| Crystal | Symmetry | Case | Theory | Mean separation of the defect's carbon atom from 3 neighbouring molybdenum atoms [Å] | Total magnetic moment (spin contribution) [μB] |
|---|---|---|---|---|---|
| 2H-moly disulfide | P63/mmc, hexagonal | vacancy-C pair (V_S–C_S), 2H, measured lattice constants, charge state -1, point group Cs, pseudo-C3v | DFT (r2SCAN) | 1.961 | 1 |